Calculated properties

[r2SCAN molecular dynamics] initially clean MgO(100) in which O is replaced by 2 F, 5.7 per square nanometre, recoil ejection of F from the surface, 10.26 eV F recoil perpendicular to and away from the surface, outermost site, 3 F–Mg surface bonds, cell area 1.41 nm², 0 K, one run (remark: the fragment may still share charge with the slab where its flight was stopped): upward displacement of the F atom at 5.31 fs = 0.54 Å, upward displacement of the F atom at 10.78 fs = 1.08 Å, upward displacement of the F atom at 15.6 fs = 1.52 Å, upward displacement of the F atom at 21.82 fs = 2.05 Å, upward displacement of the F atom at 28.63 fs = 2.58 Å, upward displacement of the F atom at 34.81 fs = 3.01 Å
[r2SCAN+rVV10] Au/Fe(100) (single adatom) (remark: this method missed its lab check on barriers): lowest hopping diffusion barrier = 0.608 eV, E_a for exchange with a surface atom = 0.991 eV
[DFT-r2SCAN] non-crystalline In–Ga–Zn oxide with [In]:[Ga]:[Zn] = 4:2:3, O atom (bonded to 1 In and 2 Ga; 2.84 Å from the defect) at an O vacancy holding one H (charge -1; as H on metal; the missing O was bonded to 1 In, 1 Ga and 2 Zn; nearest metals Ga at 1.7 Å, Zn at 1.9 Å, Zn at 1.9 Å, In at 2.6 Å and Ga at 3.2 Å) (remark: such values missed their lab check; a learned potential made the glass; metals trap two of the electrons, and in HSE06 such forms are almost never as stable as charge +1): C_Q (e²qQ/h) of ¹⁷O = 5.26 MHz, quadrupole asymmetry parameter η = 0.43
[HISS] near-interface O dangling bond back-bonded to two Hf for amorphous HfO2 on monolayer WSe2, 1.2 Å into the amorphous HfO2 from interface 2, total charge 0, reaction: O-H + H′2 → O-H′ + HH′ (remark: one path at one site in one model; an end point may not be fully relaxed; the path dips below its start; not checked against measurements): ΔE_IS relative to a lone neutral passivated DB and H2 gas = 0.33 eV
[DD-PBE0 on HSE06 geometries] baddeleyite (zirconium(IV) oxide), Nb-O pair (Nb(Zr)–O(i)), 0 charge state, S = 1/2, symmetry close to C1 (remark: this charge is never the stable one): total spin-up minus spin-down population of the Nb atoms = 0.00 electrons, total spin-up minus spin-down population of the O atoms = 1.04 electrons, total spin-up minus spin-down population of the Zr atoms = -0.04 electrons
[DFT-HSE06] cubic boron monoarsenide, Au at an interstitial site (Au(i)): d_min(Au–B), q = +1 = 2.04 Å, d_min(Au–B), q = 0 = 2.05 Å, d_min(Au–B), q = -1 = 1.98 Å
[DFT-r2SCAN] amorphous SnO2 containing an H_i defect, total charge -1, r(Sn–H) = 1.69 Å, r(H···O) = 2.15 Å to the nearest O (remark: a learned potential made the glass; this method's wavenumbers just missed their lab check): ω_max of H (harmonic) = 1968 cm-1, H Bader charge = -0.28 e
[optB88-vdW//rev-vdW-DF2] H2 adsorbed on the N(CH3)2-precovered (4.3 nm⁻²), Al/Sc-terminated Al3Sc(111) surface, surface cell area 1.16 nm² (remark: the same calculation in rev-vdW-DF2 missed its lab check on clean surfaces; it binds differently on the clean surface): adsorption energy difference from the bare surface (positive if weaker) = -0.06 eV